DFT results

HSE12 predicts that NiCuSn2 (Pmma) has a mean density of states in a window of roughly ±0.4 eV centred on EF of 0.335 states/eV per atom.

r2SCAN+SOC predicts that Ti substituting for Hf (next to 3 C and 3 N) in Hf3Zr2C2N3 (C2/m) (1 in 9) has a mean density of states in a window of roughly ±0.4 eV centred on EF of 0.225 states/eV per atom.

BLYP predicts that Zn substituting for In (site 1 of 3) in RhIn6 (P4/mmm) (2.78% Zn) has a mean density of states in a window of roughly ±0.4 eV centred on EF of 0.428 states/eV per atom.

r²SCAN gives Pb_{Ir} in A15 Cr₃Ir (sublattice concentration 1/8) a mean density of states in a window of roughly ±0.4 eV centred on EF of 1.206 states/eV per atom.

HSE06 gives Ti substituting for Ta in Ta2Nb3Ru5 (P2/m) (1 in 6) a mean density of states in a window of roughly ±0.4 eV centred on EF of 0.432 states/eV per atom.

r2SCAN+rVV10 predicts that neutral V_{W} (next to 6 Se) in Ta₂W₂SSe₇ (P3m1) (48-atom supercell) has a mean density of states in a window of roughly ±0.4 eV centred on EF of 0.473 states/eV per atom.

HSE06 predicts that neutral V_{Au} (site 3 of 3) in HfAu₅ (C2/m) (36-atom supercell) has a mean density of states in a window of roughly ±0.4 eV centred on EF of 0.357 states/eV per atom.

r²SCAN predicts that Ta₉Pd₂₆Si (I4/mmm) has a mean density of states in a window of roughly ±0.4 eV centred on EF of 0.381 states/eV per atom.

r²SCAN predicts that Zn_{In} (site 1 of 6) in In₆N₃PAs₂ (P3m1) (sublattice concentration 1/18) has a mean density of states in a window of roughly ±0.4 eV centred on EF of 0.138 states/eV per atom.

MS1 gives a neutral V-on-Ru antisite in V7Ru (Im-3m) (32-atom cell) a mean density of states in a window of roughly ±0.4 eV centred on EF of 1.359 states/eV per atom.

r2SCAN+SOC predicts that Ti_{Zr} in Zr₂MoGe₂ (P4/mbm) (sublattice concentration 1/12) has a mean density of states in a window of roughly ±0.4 eV centred on EF of 0.355 states/eV per atom.

SOGGA gives Ge_{Si} (site 2 of 3) in Y₂Ir₃AuSi₄ (C222) (sublattice concentration 1/12) a mean density of states in a window of roughly ±0.4 eV centred on EF of 0.524 states/eV per atom.

rMS-RPBEl predicts that CrAu₈Ag₂ (P1̄) (remark: not the ground state) has a mean density of states in a window of roughly ±0.4 eV centred on EF of 0.352 states/eV per atom, a spin polarization near the Fermi level of 17.07 % and a highest spin magnetic moment among all atomic sites of 3.810 μB.

r²SCAN gives a neutral Xe interstitial in Ti3Ag3S8 (R-3m) (28-atom cell) (remark: doubtful: the average over energy may be far from the value at the Fermi level itself, and can even change the other way) a mean density of states in a window of roughly ±0.4 eV centred on EF of 0.301 states/eV per atom.

r2SCAN+D3(BJ) predicts that a neutral Ga vacancy (site 2 of 3) in MgY4Ga3 (P4/mmm) (32-atom cell) has a mean density of states in a window of roughly ±0.4 eV centred on EF of 0.625 states/eV per atom.

PBEsol gives Pd_{Ag} (next to 5 Ag, 4 Au and 3 In) in Au₂Ag₃In₂ (C2/m) (sublattice concentration 1/12) a mean density of states in a window of roughly ±0.4 eV centred on EF of 0.269 states/eV per atom.

HISS gives Hf₃NbN₄ (R3̄m) (remark: doubtful) a mean density of states in a window of roughly ±0.4 eV centred on EF of 0.274 states/eV per atom.

r2SCAN+SOC gives Sn substituting for Zn (4-fold site) in La2ScZn3Ga4 (C222) (1 in 9) a mean density of states in a window of roughly ±0.4 eV centred on EF of 0.384 states/eV per atom.

PBEsol gives neutral V_{Sn} (next to 3 Ge and 1 Sn) in ordered Sn₀.₁₈₇₅Ge₀.₁₈₇₅Si₀.₆₂₅ (Cm) (32-atom supercell) a mean density of states in a window of roughly ±0.4 eV centred on EF of 0.196 states/eV per atom.

HSE06 predicts that Y₃PtAuAgIn₃ (P3) has a mean density of states in a window of roughly ±0.4 eV centred on EF of 0.347 states/eV per atom.

optB86b-vdW predicts that Mo4ReS8Se2 (Cm) has a mean density of states in a window of roughly ±0.4 eV centred on EF of 0.475 states/eV per atom.

HISS predicts that a neutral Al vacancy (7-fold site) in YPd4Al3 (R-3m) (32-atom cell) has a mean density of states in a window of roughly ±0.4 eV centred on EF of 0.341 states/eV per atom.

vdW-DF-cx predicts that Ta2NbWSe8 (Pmm2) has a mean density of states in a window of roughly ±0.4 eV centred on EF of 0.587 states/eV per atom.

r²SCAN gives neutral V_{Sc} (site 2 of 2) in ordered ScSe₀.₅S₀.₅ (R3m) (52-atom supercell) (remark: doubtful: the average over energy may be far from the value at the Fermi level itself, and can even change the other way) a mean density of states in a window of roughly ±0.4 eV centred on EF of 0.335 states/eV per atom.